{"formula": "Ti on Cu sites at the (211) twin boundary in θ-CuAl2", "case": "1 solute atom per 0.74 nm²", "xc": "r2SCAN", "remark": "not checked against measurements; a lower, rearranged form isn't counted", "E_seg,min (from a substitutional site in bulk CuAl2, negative if bound) [eV]": -0.73}